At the HISS level, the N–H complex (N_i–H_i) in monoclinic hafnium oxide (M_tot = 1 μ_B at q = -1, M_tot = 0 μ_B at q = -2, metastable state at q = -2) (remark: one charge is never the lowest (negative U); the same atoms are lower as another defect; such values missed their lab check) shows a full width at half maximum of the emission band at 0 K for electron capture at charge -1 of 0.62 eV.
According to HISS, interstitial Au in 4H-SiC [P63mc] (net spin 1 μB at charge +2 and 0 μB at charge +1, in a metastable form at charge +1) (remark: such values missed their lab check) has a full width at half maximum of the emission band at 0 K for electron capture at charge +2 of 0.33 eV.
According to HSE06, the Se–As complex (Se_Si–As_Si) in diamond cubic silicon [Fd-3m] (total spin moment of 0 μB in the +1 charge state and 1 μB in the 0 charge state) (remark: such values missed their lab check) has a full width at half maximum of the emission band at 0 K for electron capture at charge +1 of 0.06 eV and a 0 K emission peak width (FWHM) for capture of a VBM hole by the 0 charge state of 0.06 eV.
At the r2SCAN level, Sb at the Si position (Sb_Si) in beta-silicon nitride [P63/m] (total spin moment of 0 μB in the +1 charge state and 1 μB in the 0 charge state) (remark: one charge is never the lowest (negative U); such values missed their lab check) shows a full width at half maximum of the emission band at 0 K for electron capture at charge +1 of 0.53 eV and a 0 K emission peak width (FWHM) for capture of a VBM hole by the 0 charge state of 0.59 eV.